First-principles data

Formula	Symmetry	Case	Theory	Remark	Result	expt.
hexagonal Sc3GeN2	P63/mmc, #194	-	HSE06	-	DOS within ~0.4 eV of EF 0.184 states/eV per atom	-
hexagonal Ca2Pd6Ge3 (10-10) surface	P-62m, #189	film thickness 6.3 Å	r2SCAN	-	E_surf 1.06 J/m²	-
Mg3Zn5S8	P3m1	N substituting for S (site 5 of 8), 1 in 24	r2SCAN	-	cell length a 3.845 Å; c-axis lattice parameter 25.27 Å; average distance from the dopant site to its 4 nearest neighbors 2.034 Å; volume change per atom -2.275 %	-
triclinic CrGe2F6	P-1, #2	point defect V_F⁰ (site 2 of 3), periodic cell with 36 atoms	r2SCAN+rVV10	-	mean outward displacement of first-shell atoms from the defect site -0.291 Å; largest displacement of a host atom 0.467 Å	-
orthorhombic Ni6Co3Cu2Al	Immm, #71	-	r2SCAN	-	DOS within ~0.4 eV of EF 0.807 states/eV per atom; DOS spin polarization near EF -59.65 %; largest on-site spin moment 2.055 μ_B	-
orthorhombic Ti2MoAl3	Cmmm, #65	-	PET-OMat-S (machine-learned potential)	-	formation energy from the elements -0.35 eV/atom	-
hexagonal Ag3Sb	P63/mmc, #194	-	PBEsol	-	theoretical E_gap 0.00 eV	Ag3Sb (phase not stated): band gap 0 eV (metallic, no gap)
NiAs-type AlAs	P63/mmc	Sn substituting for Al, 1 in 18	MACE-MPA-0 (machine-learned potential)	-	ΔE_sub 0.90 eV	-
hexagonal La3VAlS7	P63, #173	point defect Al_La⁰, periodic cell with 24 atoms	r2SCAN+rVV10	not the ground state	cell spin magnetic moment 6 μ_B; largest on-site spin moment 2.425 μ_B	-
triclinic RuCo3NiAg3	P1, #1	-	PBEsol	-	DOS within ~0.4 eV of EF 1.022 states/eV per atom; DOS spin polarization near EF -47.09 %; largest on-site spin moment 1.784 μ_B; energy of mixing ΔE_mix (reference states: RuCo4Ag3 and RuNi4Ag3, both in space group Cm) -1.726 meV/atom	-
trigonal P2WO8	P-3m1, #164	-	r2SCAN	doubtful: it includes the strain energy of another functional's geometry	formation energy from the elements -2.21 eV/atom	-
tetragonal MnBeSe2	P-4m2, #115	-	r2SCAN	-	shear modulus (VRH average) 27.73 GPa; Hill Young's modulus EH 72.98 GPa; largest on-site spin moment 4.406 μ_B; VRH Poisson's ratio 0.316; polycrystalline longitudinal elastic wave velocity vl 4.863 km/s; transverse sound velocity vt of the polycrystalline aggregate 2.524 km/s	-
trigonal Rh2Pd	P-3m1, #164	-	r2SCAN	-	DOS within ~0.4 eV of EF 1.540 states/eV per atom	-
Mn3Re3Cd2Ge4	Cmmm	-	PBEsol+SOC	-	DOS within ~0.4 eV of EF 0.740 states/eV per atom; largest on-site spin moment 2.859 μ_B; maximum absolute m_orb over all atomic sites 0.102 μ_B	-
tetragonal ScRh2NiB	P4/mmm, #123	point defect Mn_Rh, 1 out of 12	HSE12	-	DOS within ~0.4 eV of EF 0.129 states/eV per atom; DOS spin polarization near EF -39.52 %; cell spin magnetic moment 2.311 μ_B; largest on-site spin moment 3.017 μ_B	-
SrCo2GeN	Cmcm	neutral Co vacancy, 30-atom cell	PBEsol	-	DOS within ~0.4 eV of EF 0.599 states/eV per atom; DOS spin polarization near EF 1.87 %; cell spin magnetic moment 1.018 μ_B; largest on-site spin moment 0.676 μ_B	-
Eu2SO6	C2/c	neutral H interstitial, 36-atom cell	HSE06	-	DOS spin polarization near EF 100 %; cell spin magnetic moment 49 μ_B	-
orthorhombic MgSc3In (001) surface	Cmcm, #63	film thickness 7.0 Å	vdW-DF-cx	-	E_vac − EF 3.00 eV	-
orthorhombic CaInCl3	Cmcm, #63	point defect H_i⁰, periodic cell with 30 atoms	r2SCAN+rVV10	-	largest displacement of a host atom 0.603 Å	-
tetragonal Fe2RhPd	P4/mmm, #123	point defect Rh_Fe⁰, periodic cell with 32 atoms	HSE06	-	largest on-site spin moment 3.771 μ_B	-
FeNi5Ga2	I4/mmm	(100) surface, 9.2 Å film	HSE06	-	DOS within ~0.2 eV of EF 0.219 states/eV per atom; largest on-site spin moment 3.501 μ_B	-
KLaTi2O6	Imm2	neutral K-on-La antisite, 40-atom cell, from the pure elements	MACE-MPA-0 (machine-learned potential)	-	formation enthalpy 6.81 eV	-
monoclinic ordered MoTa0.5Nb0.5As3	Cm, #8	-	PBEsol	-	DOS within ~0.4 eV of EF 0.454 states/eV per atom; energy of mixing ΔE_mix (reference states: MoNbAs3 and MoTaAs3, both in space group C2/m) -0.018 meV/atom	-
orthorhombic BeZnSe2 (010) surface	Pmc21, #26	film thickness 13.2 Å	LDA	-	E_vac − E_VBM 5.84 eV	-
monoclinic Sn3Bi6SbAs2	C2/m, #12	-	optPBE-vdW	-	formation energy from the elements 0.09 eV/atom	-
hexagonal Ba3CrN3 (0001) surface	P63/m, #176	film thickness 13.5 Å	WC	-	E_vac − EF 1.21 eV	-
trigonal Pb2SnS2Te (10-10) surface	P-3m1, #164	film thickness 3.7 Å	HSE06	doubtful: the cell's symmetry or starting geometry may have kept it from a lower structure	theoretical Eg (direct) 0.673 eV	-
tetragonal MgPt4PdSb	P4/mmm, #123	-	revTPSS	-	DOS within ~0.4 eV of EF 0.420 states/eV per atom	-
tetragonal Mg3La4Ag	P4/mmm, #123	point defect La_Mg⁰ (14-fold site), relative to the pure elements, supercell of 32 atoms	r2SCAN	doubtful	formation enthalpy 0.57 eV	-
tetragonal LaRhPdSi2	I-4m2, #119	point defect Si_i⁰, periodic cell with 25 atoms	PBEsol	-	DOS within ~0.4 eV of EF 0.553 states/eV per atom	-
monoclinic SrAgBiSe3	P21/m, #11	-	HSE06	-	formation energy from the elements -0.94 eV/atom	-
monoclinic ordered Cd0.2Hg0.2Zn0.6Se	Cm, #8	-	HSE06	-	theoretical E_gap 1.20 eV	-